First-principles data

| Crystal | Space group | Case | Theory | Remark | Result |
|---|---|---|---|---|---|
| AsGaO₂S | #99 | - | DFT-r2SCAN | - | theoretical VBM–CBM gap 1.21 eV |
| anhydrous copper nitroprusside (FeCuC₅N₆O) | - | biaxial ε∥ = +1.6%, (110) plane | DFT-PBEsol | - | net magnetization 0.07 μ_B/atom |
| CoTi₂O₄ | #227 | - | DFT-r2SCAN | doubtful | net magnetization 0.14 μ_B/atom |
| Sr₂SnH₈ | #12 | - | PET-MAD-S 1.6+D3(BJ) (machine-learned potential) | - | cell volume per atom 14.5 Å³/atom |